Computed values

Within RPBE + defect scattering theory, off-center substitutional Zr at the Co site in cobalt silicide CoSi2 [Fm-3m] (remark: not checked against measurements; may not be converged with the cell's size) is found to have a residual resistivity in the dilute limit of 20.5 μΩ cm per at.%. Within r2SCAN + defect scattering theory, a substitutional Ge dopant (Ge_Cu) in Cu [Fm-3m] is found to have a residual resistivity in the dilute limit of 3.29 μΩ cm per at.%. A Cl-for-Si substitution (Cl_Si) in osmium silicide OsSi [Pm-3m] was studied in LAK + defect scattering theory (remark: not checked against measurements; may not be converged with the cell's size; spin-orbit coupling would change it), where its residual resistivity in the dilute limit equals 17.0 μΩ cm per at.%. Within RPBE + defect scattering theory, a Cl interstitial defect (Cl_i) in NiAl intermetallic [Pm-3m] (remark: not checked against measurements) is found to have a residual resistivity in the dilute limit of 14.2 μΩ cm per at.%. Zn on Sc's site in Al3Sc [Pm-3m] was studied in PBEsol + defect scattering theory (remark: not checked against measurements), where its residual resistivity in the dilute limit equals 20.0 μΩ cm per at.%. An Al antisite on the Hf site (Al_Hf) in HfAl intermetallic [Cmcm] was studied in RPBE + defect scattering theory (remark: not checked against measurements), where its residual resistivity in the dilute limit (averaged over directions) equals 30.7 μΩ cm per at.%. Off-center substitutional H at the Ni site in nickel silicide NiSi [Pnma] was studied in r2SCAN + defect scattering theory (remark: not checked against measurements), where its residual resistivity in the dilute limit (averaged over directions) equals 14.4 μΩ cm per at.%, its residual resistivity in the dilute limit (along a) equals 12.8 μΩ cm per at.%, its residual resistivity in the dilute limit (along b) equals 11.6 μΩ cm per at.% and its residual resistivity in the dilute limit (along c) equals 18.9 μΩ cm per at.%. Within LAK + defect scattering theory, a Cl interstitial defect (Cl_i) in Zr3Al intermetallic [Pm-3m] (remark: not checked against measurements) is found to have a residual resistivity in the dilute limit of 34.5 μΩ cm per at.%. A Cl-for-Si substitution (Cl_Si) in nickel silicide Ni3Si [Pm-3m] was studied in LAK + defect scattering theory (remark: not checked against measurements), where its residual resistivity in the dilute limit equals 31.3 μΩ cm per at.%. A C-for-Si substitution (C_Si) in hafnium silicide Hf2Si [I4/mcm] was studied in r2SCAN + defect scattering theory (remark: not checked against measurements), where its residual resistivity in the dilute limit (averaged over directions) equals 6.96 μΩ cm per at.%, its residual resistivity in the dilute limit (along a) equals 7.95 μΩ cm per at.% and its residual resistivity in the dilute limit (along c) equals 4.99 μΩ cm per at.%. Off-center N on Al's site in ZrAl [Cmcm] was studied in LAK + defect scattering theory (remark: not checked against measurements; may depend on the cell's size), where its residual resistivity in the dilute limit (averaged over directions) equals 61.4 μΩ cm per at.%. Off-center Cl on Y's site in YSi [Cmcm] was studied in LAK + defect scattering theory (remark: not checked against measurements), where its residual resistivity in the dilute limit (averaged over directions) equals 67.8 μΩ cm per at.%.